First-principles data

| crystal | symmetry | system | functional | remark | result |
|---|---|---|---|---|---|
| KO3Br | R3m, no. 160 | +3% shear strain between [0001] and [11-20] | DFT (r2SCAN) | - | hole effective mass (harmonic mean over directions) 1.432 mₑ; energy relative to the unstrained structure 0.984 meV per atom; σ_shear 0.559 GPa |
| ordered Mg0.5Hg0.5Se | P63mc, no. 186 | - | DFT (PBE) | - | lowest ω_opt(Γ) (< 0 if imaginary) 20.75 1/cm |
| ReMoSe4 | Cm, no. 8 | on the lattice of MoReTe4 | DFT-LDA | - | magnetic moment 0.0 Bohr magnetons per atom |
| BaSrTi2S6 | P-6m2 | - | SevenNet-l3i5 (machine-learned potential) | without LO-TO splitting | ω_max(Γ) 389 1/cm |
| ordered MoS1.5Se0.5 | P3m1, no. 156 | +1.5% uniaxial strain along [1-100] | GFN1-xTB (tight binding) | doubtful: it relaxed to a cell whose proportions differ from the given one's by over 8%; without LO-TO splitting | ω_max(Γ) 395 1/cm |
| HgBa2O3 | C2/c, no. 15 | - | DFT (PBEsol) | - | m_e* 0.48 mₑ |
| Nb4ZrC2N3 | R-3m, no. 166 | - | PET-MAD-S 1.6 (machine-learned potential) | - | lowest ω_opt(Γ) (< 0 if imaginary) 85.33 1/cm |
| HfSnO4 | Cmmm | +3% biaxial strain in the (001) plane | DFT (PBEsol) | - | ε_s 19 |
| ordered ZnS0.5Se0.5 | P-4m2, no. 115 | - | hybrid DFT (HSE06) | - | computed smallest valence-to-conduction band gap at the same k-point 2.626 eV |
| Pb2ScNbO6 | Pmm2 | - | WC | doubtful: it includes the strain energy of another functional's geometry | E_form -2.5 eV per atom |
| Al3PtCoNi | P4mm, no. 99 | - | DFT (PBE) | - | V/N 13 Å3/atom |
| BiSb3Te6 | Cm, no. 8 | - | PBE+D3(BJ) | - | a-axis length 15.22 Å; b-axis length 4.256 Å; lattice parameter c 9.693 Å; volumetric mass density 7.107 g cm⁻³; mean NN distance 2.915 Å; lattice angle β of the conventional cell 94.42 ° |
| Bi2Ni2TiSr | R3m, no. 160 | +0.8% biaxial strain in the (0001) plane | MACE-MPA-0 (machine-learned potential) | - | energy relative to the unstrained structure 1.080 meV per atom; mean biaxial stress (tension positive) 0.922 GPa |
| CrPt2LiO4 | P4/nmm, no. 129 | - | PBE+U | - | E_form -1.4 eV per atom |
| BiSbSe2Te | C2/m, no. 12 | -3% uniaxial strain along [001] | PET-OMAD-S+D3(BJ) (machine-learned potential) | - | energy relative to the unstrained structure 3.161 meV per atom; uniaxial stress (tension positive) -1.179 GPa |
| NiMnP | P-62m, no. 189 | - | DFT (PBE) | - | a-axis length 5.861 Å; lattice parameter c 3.462 Å; volumetric mass density 6.993 g cm⁻³; mean NN distance 2.260 Å |
| ordered Sr0.5Ca0.5CuBi2 | P4mm, no. 99 | - | SevenNet-0 (machine-learned potential) | - | E_form -0.4 eV per atom |
| Fe3Co3Pb2C2 | Pmmm | - | SevenNet-0 (machine-learned potential) | - | V/N 12 Å3/atom |
| SnTi2Sr3O9 | P4/mmm, no. 123 | - | rigid-ion Morse (force field) | - | lowest ω_opt(Γ) (< 0 if imaginary) 95.87 1/cm |
| SiCO4 | P21 | - | DFT (r2SCAN) | - | V/N 11 Å3/atom |
| Ir3Fe | Pm-3m, no. 221 | - | DFT (PBE) | not the ground state | lowest ω_opt(Γ) (< 0 if imaginary) 97.27 1/cm |
| CrB2 | P63/mmc, no. 194 | on the lattice of WB2 | DFT (PBE) | - | electronic density of states near the Fermi level (within about 0.4 eV) 0.551 states/eV per atom |
| GeSc2STe3 | Imm2, no. 44 | - | mBJ | - | computed smallest valence-to-conduction band gap at the same k-point 0.746 eV |
| tetragonal TaNi3 | - | - | LAK | - | electronic density of states near the Fermi level (within about 0.2 eV) 0.360 states/eV per atom; mean magnitude of the group velocity on the Fermi surface 4.556 10⁵ m/s |